Simulation summary

We ran PBEsol ΔSCF on HSE06+D3(BJ) geometries on a Mo atom (bonded to 6 S at 2.38 to 2.39 Å; 3.1 Å into the monolayer MoS2 from the interface) in a stack of a-SiO2 on monolayer MoS2 (remark: atoms' shifts narrowly missed their lab check; one small model of the interface) and found that its core-level Mo 3d binding-energy shift (relative to the mean line inside the monolayer MoS2) is 0.00 eV, its initial-state part of the Mo 3d shift (relative to the mean line inside the monolayer MoS2) is 0.00 eV and its final-state (screening) part of the Mo 3d shift (relative to the mean line inside the monolayer MoS2) is 0.00 eV. We ran LDA on perovskite BaTiO3 with 2 Ga substituting for Ti and 1 O vacancy per 8 formula units (stress-free P4mm structure, most stable ordering found, pseudocubic frame with a ≤ b ≤ c) (remark: the same calculation in PBEsol on the r2SCAN+rVV10 structure missed its lab check) and found that its ε_∞,aa is 5.95, its high-frequency dielectric constant along b is 5.95 and its optical permittivity ε_∞ along c is 5.49. When S-atom loss on electron ionization of gaseous RhS2 (products: RhS⁺ + S + 2 e⁻) is calculated with B2GP-PLYP-D3(BJ)//ωB97X-D3(BJ) (remark: not checked against measurements; a ground state's spin is unsure; a species has a lower, rearranged form), the thermodynamic threshold (T = 0 K) is 11.94 eV. We ran PBE0-D3(BJ) on r2SCAN+rVV10 geometries on one Ne atom in amorphous SiN:H containing 20 at.% hydrogen (modeled as Si44N62H26) (guest in the most stable position of one cell, its centre 2.18 Å from the nearest atom of the empty glass, nearest guest–host pair Ne–H at 2.26 Å) (remark: not checked against measurements; the glass is a bond-switching model) and found that its dissolution energy (referenced to the free gas, negative if favorable) is 0.09 eV.